Simulation summary

Au₄Rb₂K₄BrCl [I4̄m2] by PET-OMat-S (machine-learned potential) → ΔH_f -0.83 eV per atom
AlIn₄AsP₄ [R3m] by PET-MAD-S 1.6+D3(BJ) (machine-learned potential) → ΔH_f -0.41 eV per atom
TaRhPtMn [I-4m2] by r²SCAN → ΔH_f -0.63 eV per atom
In₂CuAg [Amm2] by r²SCAN → ΔH_f 0.03 eV per atom
SnGe₈C₃ [Pmm2] by PBEsol → ΔH_f 0.73 eV per atom
Co₂KP₂ [I4/mmm] by HSE06 → ΔH_f -0.37 eV per atom
VTiHfN₃ [Imm2] by PET-OMat-S (machine-learned potential) → ΔH_f -1.52 eV per atom
MgHg4Se2Te3 [I-4m2] by PBEsol → ΔH_f -0.36 eV per atom
Cu2InGaSeS3 [Cm] by r²SCAN → ΔH_f -0.66 eV per atom
CuNa₂AsS₄ [I4̄2m] by PBEsol → ΔH_f -0.50 eV per atom
AuInAs₂ [P2/m] by PBEsol → ΔH_f -0.06 eV per atom
Sn₂Ge₂RuP₄ [P1] by LAK (remark: doubtful: it includes the strain energy of another functional's geometry) → ΔH_f -0.11 eV per atom
SnNaP [R3m] by HSE06 → ΔH_f -0.31 eV per atom
Ti₂SeO [P6̄2m] by r²SCAN → ΔH_f -1.53 eV per atom
PtN₂O₂ [R3̄m] by LDA (remark: doubtful: it relaxed to a cell whose proportions differ from the given one's by over 8%) → ΔH_f -0.46 eV per atom
IrAg₂Sc₃ [P3̄m1] by PBEsol → ΔH_f -0.54 eV per atom